| crystal | space group | case | theory | elastic Debye temperature [K] | observed |
|---|---|---|---|---|---|
| HgTe | Pnma | - | r2SCAN+D3(BJ) | 108.6 | HgTe (F-43m): Debye temperature 138 K |
| L12 CoPt₃ | - | - | AM05 | 330.2 | - |
| ordered AlP₀.₂₅As₀.₇₅ | Amm2 | - | PET-OMAD-S (machine-learned potential) | 390.4 | - |
| PtSi₂ | Pnnm | keeping the PtGe₂ lattice | HSE | 366.5 | - |
| rock-salt NpS | - | - | GGA-PBEsol | 269.5 | - |
| CaIr₂In₂ | P2₁/m | - | MACE-MPA-0 (machine-learned potential) | 160.8 | - |
| TiTaIrCo₅ | Pmm2 | - | r²SCAN | 499.7 | - |
| Sr₂PdGa₃ | Fmmm | - | PET-MAD-S 1.6 (machine-learned potential) | 210.9 | - |